DFT results

[r2SCAN] La2Rh4BiSb3 [P-4m2, no. 115], Sb-121 Moessbauer spectrometry: mean IS (vs. InSb) = 1.72 mm/s
[r2SCAN] ordered ZrSb0.5As0.5 [P63/mmc, no. 194]: Zr–As nearest-neighbor distance = 2.69 angstrom, Zr–Sb nearest-neighbor distance = 2.96 angstrom
[r2SCAN] CoIrAs6 [C2/m, no. 12]: average QTAIM charge of Co = 0.17 e, average QTAIM charge of Ir = -0.28 e, average QTAIM charge of As = 0.02 e
[r2SCAN+rVV10] MgCd5Cl12 [C2/m, no. 12]: Mg–Cl nearest-neighbor distance = 2.52 angstrom, Cd–Cl nearest-neighbor distance = 2.63 angstrom